When a sheet of Sn₂SO (+2% biaxial strain in its plane) is calculated with PBEsol, the strain energy is 3.292 meV per atom and the mean normal membrane stress (tension positive) is 0.730 N/m.
We ran PET-OMAD-S (machine-learned potential) on SnGe [I-4m2] (+1% biaxial strain in the (110) plane) and found that its strain energy is 1.468 meV per atom and its average in-plane normal stress (+ tensile, − compressive) is 1.023 GPa.
We ran rigid-ion Morse (force field) on SnSi3O8 [C2/m] (-1% biaxial strain in the (010) plane) and found that its strain energy is 2.759 meV per atom and its average in-plane normal stress (+ tensile, − compressive) is -4.888 GPa.
When trigonal ordered W₀.₅Mo₀.₅S₀.₇₅Se₁.₂₅ [P3m1] (-1.5% biaxial strain in the (0001) plane) is calculated with PET-OMat-S+D3(BJ) (machine-learned potential), the strain energy is 6.319 meV per atom and the average in-plane normal stress (+ tensile, − compressive) is -3.652 GPa.
When tetragonal LiSbO₂ [P4mm] (-0.8% uniaxial strain along [110]) is calculated with rev-vdW-DF2, the strain energy is 0.497 meV per atom and the σ_uniaxial (tensile > 0) is -1.465 GPa.
We ran MEAM (force field) on orthorhombic Ni₄Co₂FeMn [Pmm2] (+2.25% biaxial strain in the (001) plane) and found that its strain energy is 8.267 meV per atom and its average in-plane normal stress (+ tensile, − compressive) is 5.045 GPa.
When tetragonal PbSnSeTe [P4/mmm] (-1.5% uniaxial strain along [001]) is calculated with LDA, the strain energy is 3.183 meV per atom and the σ_uniaxial (tensile > 0) is -2.377 GPa.
We ran PET-OMat-S (machine-learned potential) on orthorhombic ordered Zr₀.₂₅Ti₀.₇₅O₂ [Immm] (+1% biaxial strain in the (001) plane) and found that its strain energy is 3.904 meV per atom and its average in-plane normal stress (+ tensile, − compressive) is 5.426 GPa.